Calculated properties

When Mn2TaHf (P4/mmm, no. 123) is calculated with MGGAC, the net magnetization is 0.11 μB/atom.
When ordered CdPbS0.5Se1.5 (P3m1, no. 156) is calculated with WC, the V/N is 31.3 Å3/atom.
We ran MS1 on Cd2LaSiN (Cmcm, no. 63) and found that its V/N is 19.8 Å3/atom.
We ran r2SCAN on Zn2Pt3Mg3 (Immm, no. 71) ((001) biaxial strain, ε∥ = +1.5%, ε⊥ = 0) and found that its average nearest-neighbor distance is 2.703 Å, its distance from magnesium to the closest atom in its first coordination shell is 2.747 Å and its longest Mg–X distance (X = first-shell neighbor) is 2.932 Å.
We ran HSE06 on Co2O (Pnnm, no. 58) and found that its calculated band gap is 0.00 eV.
When GaSe2 (P1, no. 1) ([100] axis strained by +2.4%, remaining dimensions unchanged) is calculated with TASK, the harmonic mean of the directional hole effective masses is 0.968 mₑ.
We ran HSE06 on calcium pyrotantalate (C2/m, no. 12) and found that its calculated minimum direct band gap is 6.375 eV.
When In4Ir (Im-3m, no. 229) is calculated with HSE06, the V/N is 24.2 Å3/atom.